DFT results

r2SCAN+rVV10 predicts that the etch step (*Si)2(*SiCl)Si• + Br2(g) → (*Si)2(*SiCl)SiBr + Br(g) (the dangling bond taking Br from Br2) on Si(100)-(2×1):Cl with one Cl on each dimer atom (1.18 nm² cell) (remark: without the halogen atom's spin-orbit coupling) has a ZPE correction to the reaction energy (separated reactants → separated products) of 0.01 eV.
r2SCAN+rVV10 predicts that the reaction SiHCl(g) → SiHCl* (addition to dangling bonds; the Si atom bridges the two sites) at neighbouring atoms of two dimers in one row (bare Ge and bare Ge) on bare silicon (001) wafer surface, 2×1 reconstructed (2.36 nm² cell) (remark: a state with two lone dangling bonds may have a lower, spin-polarized form) has a ZPE correction to the reaction energy, separated reactants → product of 0.11 eV.
r2SCAN+rVV10 predicts that the etch step (*Ge)2(*GeH)GeH + F(g) → (*Ge)2(*GeH)Ge• + HF(g) (F• taking H) on H-terminated Ge(100)-(2×1) (one H per dimer atom) (1.28 nm² cell) has a ZPE correction to the reaction energy (separated reactants → separated products) of 0.05 eV.
r2SCAN+rVV10 gives the reaction Si2H6(g) → SiH3* + SiH3* (dissociative adsorption) at two neighbouring atoms of a step's edge (bare C and bare C) on otherwise H-passivated 4H-SiC(0001) surface with bilayer-high steps (2.62 nm² cell) a ZPE correction to the reaction energy, separated reactants → product of 0.18 eV.